GGA-PBEsol gives S substituting for Cu at the Σ9 (221)[1-10] symmetric tilt grain boundary in fcc Cu (one S atom per 0.39 nm² of boundary, pulled along its normal at 0 K with the lateral lattice held, 80-site bicrystal 5.1 Å across at its narrowest with boundaries 12 Å apart, strain counted from the clean bicrystal's length, tension positive) (remark: not fully relaxed) a σnn(ε = 21%) of 8.4 GPa.